Randomly distributed substitutional Cl on Ru sites in RuAl (Pm$\bar{3}$m) (c = 11.8/100 per lattice site, or 24% relative to Ru sites only, static ions, directional average) was studied in LDA + Kubo-Greenwood on PBEsol geometries (remark: not checked against measurements; the true value may be far higher, owing to localization; the lattice partly rebuilt itself on relaxing), where its ρ$_{0}$ equals 286 μΩ-cm and its residual resistivity per unit defect concentration equals 24 μΩ cm per % of sites. Within PBEsol + Kubo-Greenwood, randomly distributed substitutional Si on Ru sites in Ru (P6$_{3}$/mmc) (concentration of 6.2 per 100 host sites, no thermal vibrations, isotropic average) (remark: not checked against measurements) is found to have a ρ$_{0}$ of 48.2 μΩ-cm and a residual resistivity per unit defect concentration of 7.7 μΩ cm per % of sites.